First-principles data

eta-carbide Nb3Cr3C, Mo atom occupying a Nb lattice site (Mo_{Nb}), on 1 of 12 sublattice sites
functional: DFT-PBEsol
N(E) within ~0.4 eV of EF: 0.859 states/eV per atom

W2Pd (P4/nmm, #129)
functional: DFT-HSE06
N(E) within ~0.4 eV of EF: 0.656 states/eV per atom

LaPt4Ge12 (Im-3, #204), neutral antisite Ge on the Pt sublattice (Ge_{Pt}), 34-atom simulation cell
functional: DFT-HSE06
N(E) within ~0.4 eV of EF: 0.332 states/eV per atom

Ni3Au2In2 (R-3m, #166), Ga atom occupying an In lattice site (Ga_{In}), 25% Ga doping
functional: DFT-r2SCAN
N(E) within ~0.4 eV of EF: 0.557 states/eV per atom

2H-TaSe2 (P63/mmc, #194)
functional: DFT (LDA)
N(E) within ~0.4 eV of EF: 0.665 states/eV per atom

LaZn2GaGe (Cmme, #67), Al atom occupying a Ge lattice site (Al_{Ge}), on 1 of 6 sublattice sites
functional: DFT-HSE06
N(E) within ~0.4 eV of EF: 0.185 states/eV per atom

Hf2Ta3NbC6 (P-1, #2)
functional: r2SCAN+SOC
N(E) within ~0.4 eV of EF: 0.274 states/eV per atom

SrPdTe (P-6m2, #187), neutral antisite Pd on the Te sublattice (Pd_{Te}) (site 1 of 2), 36-atom simulation cell
functional: optB88-vdW
N(E) within ~0.4 eV of EF: 0.148 states/eV per atom